Computed values

RPBE//rev-vdW-DF2 predicts that the elementary step CF3C(O)2CHC(O)CF2O* + * → CF2C(O)CHC(CF3)(O)O* + O* on Cu(111) has an activation barrier from the adsorbed reactant of 1.50 eV.
rev-vdW-DF2 gives the Mo(CH2CHCH2)3 adsorbate on Mo(110) a net Bader charge on the adsorbate of -2.20 e, a work function change on adsorption (one adsorbate per 1.75 nm²) of -0.81 eV and a highest harmonic wavenumber of the adsorbate of 3045 cm-1.
rev-vdW-DF2 gives the band of the Si-O stretch of O bonded to Hf and Si (mixed with the Hf-O stretch of O bonded to Hf and Si; one mode per cell) at the reacting site before the step O-HfCl3* + H2O → O-HfCl2(OH)* + HCl (earlier: HfCl4 binds at O-H and loses Cl as HCl) on (101) surface of α-cristobalite SiO2 with 4.9 Q³ silanols/nm² (1.6 nm² surface cell) (remark: such values missed their lab check in r2SCAN+rVV10) a harmonic wavenumber of 997 cm-1.
r²SCAN ΔSCF on r²SCAN+rVV10 geometries gives a C atom (in C3H9Si; bonded to 3 H and Si; one of 3 alike) of reacted SiMe3(OMe) (split into C3H9Si (on O) and CH3O (on Hf)) on (-111)-oriented monoclinic HfO2 after surface hydroxylation (2.3 × 10¹⁴ terminal and 2.3 × 10¹⁴ bridging OH groups/cm²) (θ = 0.76 nm⁻²) (remark: not checked against measurements; other products may be lower) a core-level C 1s binding-energy shift (relative to C bonded to 3 H and Si in gaseous SiMe3(OMe)) of -0.46 eV, an initial-state part of the C 1s shift (relative to C bonded to 3 H and Si in gaseous SiMe3(OMe)) of 0.61 eV and a final-state (screening) part of the C 1s shift (relative to C bonded to 3 H and Si in gaseous SiMe3(OMe)) of -1.07 eV.
RPBE//r²SCAN+rVV10 gives the reaction N-TaCl4* + NH3 → N-TaCl3(NH2)* + HCl (co-reactant's ligand exchange; following N-H* + TaCl5 → N-TaCl4* + HCl; the grafted Ta is bonded to one N of the surface; one surface proton has also moved) on β-Si3N4(0001) terminated with 6.0 NH2 and 6.0 NH groups per nm² (1.50 nm² supercell) (remark: r2SCAN+rVV10 missed its lab check on barriers; the saddle may be that of another motion) an activation barrier (from the adsorbed state) of 0.98 eV, a transition-state energy (relative to the separated reactants) of 0.59 eV and a reverse barrier (from an intermediate) of 0.33 eV.
PBEsol predicts that Gd-substituted polar orthorhombic HfO2 with Gd on 6.25% of cation sites and 1.56% of the O sites vacant to compensate it ((001) layer strained biaxially by -3%, random alloy modelled by a single Hf30Gd2O63 SQS, no domain walls, long axis as 1 and polarization direction as 3, fluorite taken as the nonpolar reference) (remark: not checked against measurements; functionals disagree widely) has a piezoelectric constant e33 of -0.59 C/m².
TASK on r²SCAN geometries predicts that the hexagonal stacking inclusion, four layers thick, on (111) in boron nitride [F-43m] (both faces combined, in a supercell with a 52 Å repeat) (remark: not checked against measurements) has a calculated band gap without the fault of 5.441 eV.
DD-r²SCAN predicts that a vacancy of O next to a vacancy of O in ZrSiO4 [I41/amd] (in its lowest form at each charge) (remark: the supercell may bias an open shell's anisotropy; not checked against measurements) has a slope of the formation energy with tensile biaxial strain in the (001) plane (charge +1, Fermi level at the valence band top) of -17 meV/%, a slope of the formation energy with tensile strain under uniaxial stress along [100] (charge +1, Fermi level at the valence band top, minimum over orientations) of -36 meV/% and a slope of the formation energy with tensile strain under uniaxial stress along [100] (charge +1, Fermi level at the valence band top, maximum over orientations) of 20 meV/%.
B2GP-PLYP-D3(BJ)//ωB97X-D3(BJ) predicts that the gas-phase ion-pair formation e⁻ + Au(PMe3) → Au⁻ + PMe3⁺ + e⁻ (remark: not checked against measurements) has a thermochemical threshold energy at 0 K of 7.02 eV.
r2SCAN gives an O vacancy near the interface of amorphous ZrO2 on amorphous Al2O3 (4.2 Å into the amorphous ZrO2 from interface 1, at a site bonded to 3 Zr) (remark: one site in one model; the same calculation in HSE06 missed its lab check) an effective correlation energy U (charge 0) of 0.30 eV.
ωB97X-D3(BJ) gives the transition state of the gas-phase reaction Hf(CH3O)(MeCp)2(CH3) + cyclo[NHSiH2NHSiH2] → Hf(NHSiH2NHSiH2OCH3)(MeCp)2(CH3) (singlet path, step 1 of 2; second reactant: a molecular model of a silazane ring of two Si; surface modeled: silicon nitride) a magnitude of the imaginary frequency of 54 cm-1 and a total Hirshfeld charge on the first reactant's atoms of 0.17 e.
transition-state theory on optB88-vdW//r²SCAN+rVV10 predicts that MoO2Cl2 adsorbed on a full inhibitor layer of 1,3-diisopropylimidazol-2-ylidene (bound by IiPr → IiPr*; 0.9 per nm²) on non-crystalline Al2O3 with 7.2 surface OH groups per square nanometer (surface cell area 1.11 nm²) (remark: not checked against measurements; one patch of a glass that a learned potential made; the slab has a lower form; with estimated vibrations) has a Arrhenius activation energy of molecular desorption (400 °C) of 1.81 eV, a log10 of the rate constant of molecular desorption in s⁻¹ (250 °C) of 0.0, a log10 of the rate constant of molecular desorption in s⁻¹ (400 °C) of 3.9 and a log10 of the rate constant of molecular desorption in s⁻¹ (550 °C) of 6.4.
r2SCAN gives a Ga atom (bonded to 4 O; 3.60 Å from the defect) at an O vacancy holding one H (charge +1; as H on metal; the missing O was bonded to 1 In and 3 Zn; nearest metals Zn at 1.8 Å, In at 2.1 Å, Zn at 2.3 Å, Zn at 2.5 Å and Zn at 3.6 Å) in amorphous In-Ga-Zn oxide (In:Ga:Zn = 1:1:2) (remark: not checked against measurements; a learned potential made the glass; without the cell's charged background, about 0.2 eV higher per unit of positive charge; with the core hole its sign may differ) an initial-state Ga 1s binding-energy shift (relative to its element's mean in the defect-free film) of 0.02 eV and an initial-state Ga 1s binding-energy shift (relative to the same atom without the defect) of 0.23 eV.
HSE06 gives phosphorus on the indium site next to an indium vacancy in indium phosphide (ground-state structure at each charge state q) a change in formation energy at a hydrostatic volume change of -1.5% (charge -1, Fermi level at the valence band top) of -260 meV, a change in formation energy at a hydrostatic volume change of +1.5% (charge -1, Fermi level at the valence band top) of 228 meV, a change in formation energy at -2% biaxial strain in the (001) plane in the most favourable orientation (charge -1, Fermi level at the valence band top) of -465 meV, a change in formation energy at +2% biaxial strain in the (001) plane in the most favourable orientation (charge -1, Fermi level at the valence band top) of 48 meV, a change in formation energy at -1% strain under uniaxial stress along [110] in the most favourable orientation (charge -1, Fermi level at the valence band top) of -142 meV and a change in formation energy at +1% strain under uniaxial stress along [110] in the most favourable orientation (charge -1, Fermi level at the valence band top) of -4 meV.
PBEsol on r²SCAN geometries predicts that an extra Na atom in amorphous Zn2SiO4 (charge +1, mean over cells) (remark: not checked against measurements; a learned potential made the glass; may be too low, as a lower state was found) has a barrier to migrate 10 Å from its lowest site of 1.82 eV.
r²SCAN-D4//ωB97X-D3(BJ) predicts that e + InFCl2 → F + InCl2+ + 2e (dissociative ionization, gas phase) (remark: not checked against measurements) has a thermochemical threshold energy at 0 K of 12.65 eV.
r²SCAN-D4/SMD//B3LYP-D4 gives the aqueous cleavage of the Ge-Ge bond of GeH2(GeH3)-GeH3 (a cluster model of germanium) by water (helped by ethylenediamine) (with 3 extra water molecules treated explicitly, 1 mol L⁻¹ etchant, direct pathway involving no adduct) (remark: this method missed its lab check; ωB97M-V's barriers for Ge and SiGe are far above those from measured etch rates) a Gibbs energy barrier at 25 °C (largest rise from the reactants or any minimum reached first) of 119.8 kJ/mol and a log10 of the Eyring rate per bond in s⁻¹ (25 °C, 1 mol/L of etchant) of -8.2.
r²SCAN-D4//ωB97X-D3(BJ) gives the gas-phase dissociative ionization e⁻ + SiH(OH) → Si(OH)⁺ + H + 2 e⁻ (remark: not checked against measurements) a thermochemical threshold energy at 0 K of 9.82 eV.
HSE06 gives platinum in an interstitial position in tetragonal zirconia a distance from the Pt atom to its nearest neighbour, O (charge +5) of 1.95 Å, a distance from the Pt atom to its nearest neighbour, O (charge +4) of 1.98 Å, a distance from the Pt atom to its nearest neighbour, O (charge +2) of 1.96 Å and a distance from the Pt atom to its nearest neighbour, O (charge 0) of 1.96 Å.
rev-vdW-DF2 predicts that Au adatom on a free-standing 1H-TaS2 monolayer containing a single top-layer S vacancy (at the saddle point for penetration through the sheet) has a deformation energy of the sheet of 3.90 eV.
rev-vdW-DF2 gives the reaction CHCHO* + O* → CHCO* + OH* on W(110) a C-H distance in the transition state (breaking bond) of 1.50 Å, a H-O distance in the transition state (forming bond) of 1.24 Å, a magnitude of the transition state's imaginary frequency (rigid slab) of 1410 cm-1, a net Bader charge on the adsorbate in the transition state of -2.45 e and a zero-point correction to the forward barrier of -0.15 eV.
PBE0-D3(BJ)//ωB97X-D3(BJ) predicts that gaseous ZnS (name: zinc monosulfide) (remark: not checked against measurements) has a vertical ionization energy of 8.59 eV, an adiabatic ionization energy of 8.54 eV, a vertical electron affinity of 2.34 eV and an anion vertical detachment energy of 2.43 eV.
r²SCAN-D4/SMD//B3LYP-D4 predicts that the aqueous reaction H2O + Al(OH)2(OAl(OH)2(H2O))(H2O) → Al(OH)3(H2O) + Al(OH)3(H2O) (1 M in pure H2O, no dissociation, no explicit solvent waters) (remark: checked against only a few measurements) has a Gibbs energy of reaction at 25 °C of 42.8 kJ/mol.
r2SCAN gives a Ga atom (bonded to 4 O; 3.58 Å from the defect) at interstitial H (charge -1; as a hydroxyl; nearest metals Zn at 2.5 Å, Ga at 2.5 Å, In at 2.6 Å, Zn at 2.6 Å and Zn at 2.9 Å) in amorphous phase of In-Ga-Zn-O with 1:3:6 cation stoichiometry (remark: such values missed their lab check; a learned potential made the glass; metals trap two of the electrons, and in HSE06 such forms are almost never as stable as charge +1; includes a lasting rearrangement of the glass) a quadrupole coupling C_Q of ⁷¹Ga of -11.5 MHz and a field-gradient asymmetry η of 0.73.